Computed values

hexagonal MnLa4OSe6 (space group P6_3mc) was studied in r²SCAN, where its rate of change of the band gap with pressure equals -36.9 meV/GPa, its calculated change in band gap per unit volumetric strain equals 2.49 eV, its calculated derivative of the smallest direct gap with respect to ln V equals 2.33 eV, its d ln M/d ln V equals 0.13 and its bulk modulus equals 67.5 GPa.